Computed values

When monoclinic NaAgF2 (No. 6) is calculated with SevenNet-l3i5 (machine-learned potential), the arithmetic mean of the Voigt and Reuss shear moduli is 9.68 GPa and the modulus of elasticity (Hill average) is 27.25 GPa.
Experiment gives CoAl (Pm-3m) a Young's modulus of 300 GPa. When B2 cobalt aluminide is calculated with PET-OMat-S (machine-learned potential), the arithmetic mean of the Voigt and Reuss shear moduli is 101.8 GPa, the modulus of elasticity (Hill average) is 256.0 GPa, the elastic stiffness c11 is 260.2 GPa, the elastic stiffness c12 is 133.9 GPa, the elastic stiffness c44 is 140.2 GPa and the polycrystalline Poisson's ratio ν (Hill average) is 0.258.